Simulation summary

| Crystal | Space group | Theory | Result |
|---|---|---|---|
| SrAu2GeSe4 | No. 23 | HSE06 under pressure (with r2SCAN+rVV10's cells and pressures) | HSE06 band gap volume deformation potential 7.07 eV; change in the lowest direct HSE06 energy gap per unit volumetric strain 7.07 eV |
| K2BaSnSe4 | I-42m | HSE06, on r2SCAN's cells | HSE06 band gap volume deformation potential -1.15 eV; dE_g/dP (HSE06) 52.4 meV per GPa |